According to r²SCAN+rVV10, a top Ga atom (originally bonded to 6 F) carrying 1 Me2amd (the surface has 1 F fewer; Me2amd = N,N'-dimethylacetamidinate) on GaF3(01-12) surface at a six-coordinate site (A = 2.01 nm² per surface cell) has a q_Bader(Ga) of 2.14 e, a net Bader charge of all ligands of -0.37 e, an outward displacement Δz of the gallium atom of -0.06 Å, a minimum Ga-surface bond length of 1.88 Å and a number of surface bonds retained by the Ga atom of 5.
According to r²SCAN+rVV10, cadmium-site gallium in ordered Mg0.75Cd0.25Te (P-43m) (ordered phase of the alloy) (remark: this charge state isn't settled) has a Bader charge of the Ga atom in charge state +1 of 0.77 e and a Bader charge of the Ga atom in charge state -1 of 0.24 e.
According to r²SCAN+rVV10, a top Ga atom (originally bonded to 3 F and 2 O) carrying 3 CF3COO (the surface has 3 F fewer) on fluorinated β-Ga2O3 (010) surface with an F coverage of 11.6 nm⁻² (A = 1.37 nm² per surface cell) (remark: a state may be metastable; the surface is metastable, as it has a lower form) has a q_Bader(Ga) of 2.10 e, a net Bader charge of all ligands of -2.02 e, an outward displacement Δz of the gallium atom of 0.20 Å, a minimum Ga-surface bond length of 1.86 Å and a number of surface bonds retained by the Ga atom of 3.